Ir₄Co₅ (I4/mmm) was studied in DFT-r2SCAN, where its volume equals 12.5 Å³/atom.
The (010) surface of Mn₆Rh₅Pd (Cmmm) (6.4 Å slab) was studied in DFT-PBEsol, where its surface energy equals 2.22 J/m2.